First-principles data

At the r2SCAN+rVV10 level, Hf2WTe2(001) (space group I4/mmm) shows a surface formation energy of 0.2 J/m². At the DFT-r2SCAN level, Hf2Si3S (space group Cmcm) shows a calculated bandgap energy of 0.0 eV. At the r2SCAN+rVV10 level, Na2Cd(21-30) (space group P63/mmc) shows a work function of 2.6 eV. According to DFT-r2SCAN, Ta2CSe (space group P4/nmm) has a ΔEf of -0.7 eV/atom. At the DFT-r2SCAN level, K2Hf2Se5 (space group Cmc21) shows a ΔEf of -1.5 eV/atom. At the r2SCAN with the RPA's correction level, a neutral Ba vacancy in Ba4Zr3TiO12 (space group I4mm) shows a Ba vacancy formation energy with RPA correction of 9.72 eV. According to r2SCAN+U+rVV10, FeAsO3(SO4) (space group P-3) has a largest atomic magnetic moment of 3.92 μ_B, a μ0M of 0.00 T and a magnetic energy difference ΔE = E_other − EFM (lowest-energy other order) of -7 meV per magnetic atom. According to DFT-r2SCAN, half-Heusler MgCuSb has a G of 44 GPa and a Young modulus of 110 GPa. According to r2SCAN+rVV10, MgHgO2 (space group R-3m) has a volume per atom of 13 Å³/atom. At the r2SCANh level, Sr7Ag7CuHg(AsO4)8 (space group P1) shows a ΔEf of -1.7 eV/atom. At the r2SCAN+D4 level, Ta9S (space group Amm2) shows a magnetic moment of 0.0 μB per atom. At the DFT-r2SCAN level, TlBi7V8O32 (space group P2) shows a volume per atom of 13 Å³/atom.